Simulation summary

compound  case  method  remark  result
adsorbate-free Pt(111)  In atom (in C2H6In; bonded to 2 C, and to 3 Pt of the surface) of the adsorbed product of the step InMe3 → InMe2* + Me*, at a coverage of 0.94/nm²  RPBE ΔSCF on r2SCAN+rVV10 geometries  not checked against measurements; the program warned about the relaxation's electronic state; the product may have lower forms  work-function-corrected In 3d5/2 core-level shift relative to In bonded to 3 C in gaseous InMe3 (adsorbate-free surface Φ added) -1.49 eV
bare (101) surface of anatase TiO$_2$  In atom (bonded to 3 C, and to O of the surface) of intact adsorbed InMe3, at a coverage of 0.86/nm²  PBEsol ΔSCF on r2SCAN+rVV10 geometries  not checked against measurements  ΔBE(In 3d5/2) vs. In bonded to 3 C in InMe3(g) -1.56 eV
clean (110) surface of InAs  surface In atom (bonded to 3 As, and to Cl of the adsorbate; 0.3 Å below the adsorbate-free surface's top heavy atom) beside the adsorbed product of the step HfCl4 → HfCl3* + Cl*, at a coverage of 0.64/nm²  r2SCAN ΔSCF on r2SCAN+rVV10 geometries  its lab check passed, but had no case like this; the product may have lower forms  XPS chemical shift of In 3d5/2 from the substrate component 0.10 eV; initial-state contribution to the substrate-referenced indium 3d5/2 binding-energy shift -0.19 eV; final-state term of ΔE$_B$(In 3d5/2) relative to the substrate peak 0.29 eV
bare In0.5Ga0.5As(110)  surface In atom (bonded to 3 As, and to I of the adsorbate; 0.3 Å below the adsorbate-free surface's top heavy atom) beside reacted SiH2I2 (split into H2ISi (on As) and I (on In)), coverage 0.69 per nm²  r2SCAN ΔSCF on r2SCAN+rVV10 geometries  its lab check passed, but had no case like this; the alloy is an ordered stand-in; other products may be lower  XPS chemical shift of In 3d5/2 from the substrate component 0.22 eV; initial-state contribution to the substrate-referenced indium 3d5/2 binding-energy shift 0.02 eV; final-state term of ΔE$_B$(In 3d5/2) relative to the substrate peak 0.20 eV
Ge(100)-(2×1) with the dangling bond of every dimer atom saturated by one H  In atom (in C2H6In; bonded to 2 C, and to Ge of the surface) of reacted InMe3 (split into C2H6In (on Ge) and CH3 (on Ge)), at a coverage of 0.78/nm²  PBEsol ΔSCF on r2SCAN+rVV10 geometries  not checked against measurements; other products may be lower  ΔBE(In 3d5/2) vs. In bonded to 3 C in InMe3(g) -1.29 eV
bare Si(111), with adatoms and rest atoms (2×2)  In atom (in CH3In; bonded to C, and to 2 Si of the surface) of reacted InMe3 (split into CH3In (on Si) and 2 × CH3 (on Si)), coverage 0.65 per nm²  PBEsol ΔSCF on r2SCAN+rVV10 geometries  not checked against measurements; the real surface's full reconstruction is left out; other products may be lower  ΔBE(In 3d5/2) vs. In bonded to 3 C in InMe3(g) -1.88 eV
low-cristobalite SiO$_2$(101) covered with OCH$_3$ at an areal density of 4.9 nm⁻²  In atom (in C2H6In; bonded to 2 C, and to O of the surface) of reacted InMe3 (split into C2H6In (on O) and C2H6 (with CH3 from the slab, with no bond to the surface)), at a coverage of 0.61/nm²  r2SCAN ΔSCF on r2SCAN+rVV10 geometries  not checked against measurements; other products may be lower  ΔBE(In 3d5/2) vs. In bonded to 3 C in InMe3(g) -0.92 eV; initial-state component of the In 3d5/2 CLS relative to In bonded to 3 C in gaseous TMIn -0.16 eV; final-state relaxation contribution to the In 3d5/2 XPS shift relative to In bonded to 3 C in the gas-phase InMe3 molecule -0.76 eV
non-crystalline InGaZnO$_4$ carrying 6.9 OH per nm² of surface  In atom (in ClHInO; bonded to O and Cl, and to 3 O of the surface) of the adsorbed product of the step O-InCl2* + H2O → O-InCl(OH)* + HCl (earlier: InCl3 monomer binds at O-H and loses Cl as HCl), at a coverage of 0.86/nm²  r2SCAN ΔSCF on r2SCAN+rVV10 geometries  not checked against measurements; one small patch, and a learned potential made the glass; the surface is metastable, as it has a lower form; the product may have lower forms  XPS chemical shift of In 3d5/2 vs. In bonded to 3 Cl in InCl$_3$(g) -3.39 eV; initial-state contribution to the In 3d5/2 core-level shift relative to In bonded to 3 Cl in gas-phase InCl$_3$ -2.17 eV; final-state component ΔE$_{final}$ of the In 3d5/2 shift from In bonded to 3 Cl in InCl$_3$ gas -1.22 eV
hydroxylated cubic bixbyite In$_2$O$_3$(111) (3.4 bridging OH/nm²)  surface In atom (bonded to 5 O, and to N of the adsorbate; 1.6 Å below the adsorbate-free surface's top heavy atom) beside the adsorbed product of the step O-H* + ZrCp(NMe2)3 → O-Zr(C5H5)(NMe2)2* + HNMe2, at a coverage of 0.56/nm²  PBEsol ΔSCF on r2SCAN+rVV10 geometries  its lab check passed, but had no case like this; the product may have lower forms  XPS chemical shift of In 3d5/2 from the substrate component 0.17 eV